Computed values

HSE06 on r²SCAN+rVV10 geometries run on free-standing (001) slab of monoclinic (P21/c) Hf₀.₅Zr₀.₅O₂ with 6 cation layers, Hf and Zr in alternate planes, with 2 × (O replaced by 2 F) on each face per 27 Å² cell (remark: not checked against measurements) finished: surface energy per unit area (mean of both faces, relative to the crystal and free HF and H2O at 0 K) = -0.97 J m-2, total energy referenced to the monoclinic (P21/c) bulk crystal and isolated HF and H₂O at T = 0 K = -269.6 meV per cation, parent-crystal ΔE vs. bulk monoclinic (P21/c) = 0.1 meV per cation, E_sub per substitution of 2 F for one O on the pristine slab, using HF and producing H₂O (negative when energetically favoured) = -2.088 eV, abs(E_vac(top face) − E_vac(bottom face)) = 0.04 eV, Δ(E_vac − E_VBM) relative to the bare film (bulk VBM, mean of the two faces) = 1.89 eV
LDA on r²SCAN+rVV10 geometries run on isolated slab with 5 metal-atom layers built from bulk non-polar Pbcn ZrO₂ in the (111) orientation, indexed on a 5.0 × 5.6 × 5.2 Å cell, with 2 × (O replaced by 2 F) on each face per 48 Å² cell (remark: not checked against measurements; the Pbcn crystal isn't quite a minimum) finished: surface energy per unit area (mean of both faces, relative to the crystal and free HF and H2O at 0 K) = -0.21 J m-2, total energy referenced to the monoclinic (P21/c) bulk crystal and isolated HF and H₂O at T = 0 K = 134.6 meV per cation, E_sub per substitution of 2 F for one O on the pristine slab, using HF and producing H₂O (negative when energetically favoured) = -2.504 eV, abs(E_vac(top face) − E_vac(bottom face)) = 0.00 eV
HSE06 on r²SCAN+rVV10 geometries run on free-standing (001) slab of monoclinic (P21/c) HfO₂ with 4 cation layers, bare (remark: not checked against measurements) finished: surface energy per unit area (mean of both faces) = 1.59 J m-2, energy difference E − Em (m: bulk monoclinic P21/c phase) = 652.7 meV per cation, abs(E_vac(top face) − E_vac(bottom face)) = 0.00 eV